beta-carborundum, pair made of an oxygen-on-carbon substitution and a boron-on-carbon substitution, 3C polytype, charge +1, Cs symmetry, atom: the defect's O, with 4 Si as neighbours / DFT (r2SCAN) / largest eigenvalue of the on-site force-constant matrix (all other atoms held fixed): 11.3 eV/Å² / on-site force constant along the intermediate principal axis (all other atoms fixed): 9.95 eV/Å² / self-force constant along the softest principal axis with the rest of the lattice frozen: 7.61 eV/Å²
Co₂(CO)₈/SiH₃N(CH₃)₂ thermal ALD of CoSi₂ (Co₂(CO)₈ dosed first) on Co/Si-terminated CoSi₂(110), doses: 10 Pa for 2 s then 100 Pa for 10 s, with 5 s purges / a mean-field microkinetic model on rev-vdW-DF2 (worse than guessing on published processes) (remark: this model missed its lab check; growth from the precursor alone may be false; the model has no sink for the precursor's carbon, so any that stays limits growth; saturation is unsure, as dense layers rebuild the surface; no growth of CoSi2, with solid C favoured; that may be false, as this functional puts deposition too far uphill) / net Co GPC at 400 °C: 0.00 atoms/nm² / net Si GPC at 400 °C: 0.00 atoms/nm²